We ran RPBE on cubic HfN (Fm$\bar{3}$m) (fully relaxed (001)[110] shear deformation) (remark: not checked against measurements) and found that its γ$_{eng}$ at τ$_{peak}$ is 28 %.

When cubic C (Fd$\bar{3}$m) (fully relaxed (110)[001] shear deformation) is calculated with RPBE (remark: not checked against measurements), the γ$_{eng}$ at τ$_{peak}$ is 19.2 %.

When hexagonal NTa (P$\bar{6}$m2) (structure type WC, shear plane (0001), shear direction [2$\bar{1}$$\bar{1}$0], other σ$_{ij}$ = 0) is calculated with RPBE (remark: not checked against measurements; in r2SCAN an instability sets in before the peak), the γ$_{eng}$ at τ$_{peak}$ is 24.5 %.

We ran RPBE on hexagonal GaN (P6$_{3}$mc) (wurtzite-type, sheared along [0001] on (11$\bar{2}$0) with the remaining stresses relaxed to zero) (remark: not checked against measurements; in r2SCAN an instability sets in before the peak) and found that its γ$_{eng}$ at τ$_{peak}$ is 38.5 %.

We ran RPBE on cubic AlRu (Pm$\bar{3}$m) (fully relaxed (001)[100] shear deformation) (remark: not checked against measurements; in r2SCAN an instability sets in before the peak) and found that its γ$_{eng}$ at τ$_{peak}$ is 28 %.

We ran RPBE on BN (F-43m) (in shear on (111) along [11-2], other stresses relaxed) (remark: not checked against measurements; the crystal gives way abruptly) and found that its γ$_{eng}$ at τ$_{peak}$ is 34.1 %.

When cubic Fe (Im$\bar{3}$m) (fully relaxed (110)[1$\bar{1}$1] shear deformation) is calculated with GGA-PBEsol (remark: not checked against measurements; functionals differ widely for this metal), the γ$_{eng}$ at τ$_{peak}$ is 17.5 %.

When cubic Al (Fm$\bar{3}$m) (fully relaxed (110)[001] shear deformation) is calculated with r²SCAN (remark: not checked against measurements; in r2SCAN an instability sets in before the peak), the γ$_{eng}$ at τ$_{peak}$ is 31.5 %.

When tetragonal MoSi$_{2}$ (I4/mmm) (C11b structure, (001)[110] shear, all other stress components relaxed) is calculated with r²SCAN (remark: not checked against measurements), the γ$_{eng}$ at τ$_{peak}$ is 24.5 %.

When cubic CeO$_{2}$ (Fm$\bar{3}$m) (fluorite phase, (001)[110] shear deformation with the remaining strain components free to relax) is calculated with r²SCAN (remark: not checked against measurements; in r2SCAN an instability sets in before the peak), the γ$_{eng}$ at τ$_{peak}$ is 29.8 %.

When cubic Au (Fm$\bar{3}$m) (fully relaxed (001)[100] shear deformation) is calculated with r²SCAN (remark: not checked against measurements; so low a stress is rough, and there may be a later peak), the γ$_{eng}$ at τ$_{peak}$ is 5.9 %.

When monoclinic HfO$_{2}$ (P2$_{1}$/c) (baddeleyite type, a < b < c, β = 100°, shear plane (011), shear direction [$\bar{1}$00], all other σ$_{ij}$ = 0) is calculated with r²SCAN (remark: not checked against measurements; the functionals may not fail in the same way), the γ$_{eng}$ at τ$_{peak}$ is 15.8 %.